V3ZnN (Cmcm); DFT-r2SCAN; Zn-site V<sub>zz</sub> 6.46 ×10²¹ V/m²; η of the EFG at Zn 0.69; Zn quadrupolar coupling magnitude 19.0 MHz; highest nuclear quadrupole resonance frequency of zinc 5.30 MHz; N-site V<sub>zz</sub> 0.60 ×10²¹ V/m²; η of the EFG at N 0.33
SrGdCuSe2S (Cmcm); DFT-r2SCAN; Se-site V<sub>zz</sub> 9.53 ×10²¹ V/m²; η of the EFG at Se 0.22; S-site V<sub>zz</sub> 5.13 ×10²¹ V/m²; η of the EFG at S 0.71; S quadrupolar coupling magnitude 8.60 MHz; highest nuclear quadrupole resonance frequency of sulfur 4.65 MHz
orthorhombic Ca<sub>4</sub>NiSn<sub>8</sub> (Pmm2); DFT-r2SCAN; Ni-site V<sub>zz</sub> -1.97 ×10²¹ V/m²; η of the EFG at Ni 0.57; Ni quadrupolar coupling magnitude 7.71 MHz; highest nuclear quadrupole resonance frequency of nickel 4.06 MHz
monoclinic Cu<sub>3</sub>Sb(PO<sub>4</sub>)<sub>4</sub> (Pm); DFT-r2SCAN; Sb-site V<sub>zz</sub> 12.3 ×10²¹ V/m²; η of the EFG at Sb 0.25; Sb quadrupolar coupling magnitude 161 MHz; highest nuclear quadrupole resonance frequency of antimony 47.8 MHz
tetragonal YRh<sub>2</sub>Zn<sub>2</sub> (P4/mbm); DFT-r2SCAN; Y-site V<sub>zz</sub> 13.5 ×10²¹ V/m²; η of the EFG at Y 0.00; Rh-site V<sub>zz</sub> -10.0 ×10²¹ V/m²; η of the EFG at Rh 0.76; Zn-site V<sub>zz</sub> -3.60 ×10²¹ V/m²; η of the EFG at Zn 0.17
cubic Y<sub>12</sub>Cu<sub>6</sub>Ga (Im-3); DFT-r2SCAN; Y-site V<sub>zz</sub> -3.79 ×10²¹ V/m²; η of the EFG at Y 0.18; Cu-site V<sub>zz</sub> 7.25 ×10²¹ V/m²; η of the EFG at Cu 0.87; Cu quadrupolar coupling magnitude 38.6 MHz; highest nuclear quadrupole resonance frequency of copper 21.6 MHz
Mg2In8Sn (C2/m); DFT-r2SCAN; Mg-site V<sub>zz</sub> 0.24 ×10²¹ V/m²; η of the EFG at Mg 0.73; Mg quadrupolar coupling magnitude 1.14 MHz; highest nuclear quadrupole resonance frequency of magnesium 0.315 MHz; Sn-site V<sub>zz</sub> 4.68 ×10²¹ V/m²; η of the EFG at Sn 0.34
AgIrAsO6 (P-31c); DFT-r2SCAN; Ag-site V<sub>zz</sub> 1.84 ×10²¹ V/m²; η of the EFG at Ag 0.63; As-site V<sub>zz</sub> 2.55 ×10²¹ V/m²; η of the EFG at As 0.06; As quadrupolar coupling magnitude 19.2 MHz; highest nuclear quadrupole resonance frequency of arsenic 9.60 MHz